Na2Pd4TlIn (P4/mmm); r2SCAN, quasi-harmonic to first order; r²SCAN orientation-averaged coefficient of linear thermal expansion at 300 K: 20.6 10⁻⁶/K; thermodynamic Gruneisen parameter γ_th at T = 300 K from the r2SCAN meta-GGA: 2.37; thermal pressure coefficient αK_T at 300 K calculated with r²SCAN: 5.44 MPa/K
SrBiO2I (Cmcm); r2SCAN, quasi-harmonic to first order; r²SCAN orientation-averaged coefficient of linear thermal expansion at 300 K: 17.8 10⁻⁶/K; thermodynamic Gruneisen parameter γ_th at T = 300 K from the r2SCAN meta-GGA: 1.24
CsKMg2F6 (Pm-3m); r2SCAN, quasi-harmonic to first order; r²SCAN orientation-averaged coefficient of linear thermal expansion at 300 K: 20.1 10⁻⁶/K; thermodynamic Gruneisen parameter γ_th at T = 300 K from the r2SCAN meta-GGA: 1.63; thermal pressure coefficient αK_T at 300 K calculated with r²SCAN: 4.30 MPa/K
RbLaO2 (R-3m); r2SCAN, quasi-harmonic to first order; r²SCAN orientation-averaged coefficient of linear thermal expansion at 300 K: 13.8 10⁻⁶/K; linear thermal expansivity α averaged from 300 K to 1000 K using the r2SCAN meta-GGA: 14.5 10⁻⁶/K; thermodynamic Gruneisen parameter γ_th at T = 300 K from the r2SCAN meta-GGA: 1.47